DFT results

ZrRhAu (I4mm), (100) surface, 8.5 Å film; r2SCAN; surface formation energy 2.0 J/m^2
AlPd3Sc2(10-10) surface (P-3m1), thickness t = 11.7 Å; r²SCAN+D3(BJ); surface formation energy 1.9 J/m^2
HfTeH2(11-20) surface (R3m), thickness t = 10.6 Å; WC (remark: doubtful: it includes the strain energy of another functional's geometry); surface formation energy 0.8 J/m^2
V3Ni2 (I4/mmm), (110) surface, 7.0 Å film; rMS-RPBEl (remark: doubtful: it includes the strain energy of another functional's geometry); surface formation energy 2.9 J/m^2
NiTeS2(11-20) surface (R-3m), thickness t = 6.8 Å; LDA (remark: doubtful: it includes the strain energy of another functional's geometry); surface formation energy 0.6 J/m^2
Sc5Se4S(110) surface (I4/m), thickness t = 12.0 Å; HISS+SOC (remark: doubtful: it includes the strain energy of another functional's geometry); surface formation energy 0.7 J/m^2
K4ZnSb2 (R-3m), (11-20) surface, 8.9 Å film; HSE12 (remark: doubtful: it includes the strain energy of another functional's geometry); surface formation energy 0.3 J/m^2
RuMoGe4(010) surface (P21/m), thickness t = 3.5 Å; PET-OMAD-S (machine-learned potential); surface formation energy 1.5 J/m^2
AlFe3Y2(10-10) surface (P63/mmc), thickness t = 4.5 Å; r2SCAN; surface formation energy 1.2 J/m^2
TiZrSi(001) surface (I4/mmm), thickness t = 22.0 Å; HSE12s (remark: doubtful: it includes the strain energy of another functional's geometry); surface formation energy 1.9 J/m^2
InAlS2 (Ima2), (010) surface, 18.0 Å film; LDA (remark: doubtful: it includes the strain energy of another functional's geometry); surface formation energy 0.5 J/m^2
In2Zn2Mg2Sr(11-20) surface (R-3m), thickness t = 4.6 Å; GAM (remark: doubtful: it includes the strain energy of another functional's geometry); surface formation energy 0.5 J/m^2